ZnHgS2 (Pmn21) by HSE06 hybrid DFT -> CBM effective mass 0.15 m_0
ordered Rb0.5K0.5HI2 (I222) by HISS (remark: doubtful) -> CBM effective mass 0.31 m_0